Simulation summary

| crystal | space group | functional | result |
|---|---|---|---|
| Cs1 La1 Te2 | P63/mmc | DFT-HSE06 | calculated minimum vertical gap between the valence and conduction bands 2.73 eV; bandgap calculated with spin–orbit coupling (SOC) 1.97 eV; calculated min. direct gap (incl. SOC) 2.49 eV |
| Cu1 F8 Sr2 | P-1 | r2SCAN shifted to the HSE06 gap | zero-frequency electronic refractive index 1.66; electronic contribution to the dielectric constant 2.76; index of refraction n for 589 nm light 1.73; long-wavelength Δn 0.264; birefringence at 589 nm 0.315; Abbe value 11 |
| RhAsP | P21 | DFT-r2SCAN | electron occupation of the 3p subshell per phosphorus atom 3.4; band center ε_3p − E_VBM of occupied P states -3.88 eV |
| Ir1 Pt1 Si4 | I41/amd | DFT-r2SCAN | mean Bader effective charge QB of Ir -2.09 e; mean Bader effective charge QB of Pt -2.01 e; mean Bader effective charge QB of Si 1.03 e |
| Ca2Pd4Si3 | Cmce | DFT-r2SCAN | volume-normalised absorption cross-section of a small spherical particle in water over 400–700 nm 26 μm²/μm³; volume-normalised absorption cross-section of a small spherical particle in water over 700–1350 nm 5.6 μm²/μm³ |
| C4H14F4N2O2V | P-1 | r2SCAN+rVV10 | formation energy -0.98 eV/atom |
| Cs1 H2 In1 O8 P2 | P-1 | DFT-r2SCAN | formation energy -2.11 eV/atom |
| As1 La1 Ni1 Pd1 Sb1 | P4/nmm | DFT-r2SCAN | electron occupation of the 5d subshell per lanthanum atom 2.2; mean energy of the filled lanthanum 5d states measured from the Fermi level -3.00 eV; electron occupation of the 4f subshell per lanthanum atom 0.2; mean energy of the filled lanthanum 4f states measured from the Fermi level -2.00 eV; electron occupation of the 3d subshell per nickel atom 8.9; mean energy of the filled nickel 3d states measured from the Fermi level -2.28 eV |